{"formula": "TiTa3Mn2", "sg": "P4/mmm", "xc": "r²SCAN", "resistivity × MFP, worst axis [×10⁻¹⁶ Ω m²]": 22.6}
{"formula": "Al1 C1 Hf1 Ti2", "sg": "P4/mmm", "xc": "r²SCAN", "elastic tensor component C11 [GPa]": 307, "elastic tensor component C12 [GPa]": 89.0, "elastic tensor component C13 [GPa]": 76.8, "elastic tensor component C33 [GPa]": 334, "elastic tensor component C44 [GPa]": 74.6, "elastic tensor component C66 [GPa]": 98.4}
{"formula": "RaAl2(CO3)2(OH)4·3H2O", "sg": "P-1", "xc": "r2SCAN+rVV10", "volume per atom [Å^3/atom]": 9.0}
{"formula": "Br1 Si1 Th1", "sg": "P-3m1", "xc": "r2SCAN+rVV10", "volume per atom [Å^3/atom]": 26.6}